Computed values

compound & space group & method & remark & DOS near E$_F$ (about ±0.2 eV) [states/eV per atom] \\
\hline
CeO & Fm-3m & WC & doubtful & 1.486 \\
PtMoTe$_4$ & P$\bar{3}$m1, no. 164 & WC & doubtful & 0.511 \\
CsCl-type ruthenium monosilicide & - & DFT-PBEsol & - & 0.118 \\
WC-type niobium mononitride & - & DFT (r2SCAN) & - & 0.078 \\